[r²SCAN+U] MgNiP2O7 (P1, no. 1): bulk modulus K = 119 GPa